DFT results

Crystal & Space group & Method & Unscreened Drude plasma energy [eV] & Minimum unscreened plasma energy over polarizations [eV] & First (lowest) plasmon energy [eV] & Total solar absorptance of an opaque surface [%] & Visible transmittance T_vis at a film thickness of 10 nm [%] & Hyperbolic bandwidth [eV] \\
\hline
rhombohedral NaSn2Sb2 & R-3m, rhombohedral & r2SCAN+rVV10 & 2.99 & 2.45 & 13.66 & 54 & 23 & 0.00 \\